Calculated properties

Within GGA-PBEsol, the band of the rock of CH2 bonded to C and O (the highest in wavenumber of 3 such; one mode per cell) at the reacting site after the step O-HfCl3* + glycol → O-HfCl2(OCH2CH2OH)* + HCl (earlier: HfCl4 binds at O-H and loses Cl as HCl) on α-cristobalite SiO$_{2}$(101) with a single-silanol density of 4.9 nm⁻² (simulation cell of 1.6 nm²) (remark: such values missed their lab check in r2SCAN+rVV10; another conformer than in r2SCAN+rVV10; the product may have lower forms) is found to have a harmonic normal-mode frequency of 1093 1/cm.